Calculated properties

1. O₆Sn₂Ti (space group P4₂/mnm, No. 136): r²SCAN (on a learned potential's structures, which DFT didn't relax again where its forces were small, with any size correction from that potential's own relaxations) migration barrier for O by vacancies in all three directions 1.41 eV
2. Gd₃O₆Y (space group R3̄, No. 148): r²SCAN (on a learned potential's structures, which DFT didn't relax again where its forces were small, with any size correction from that potential's own relaxations) migration barrier for O by vacancies in all three directions 0.96 eV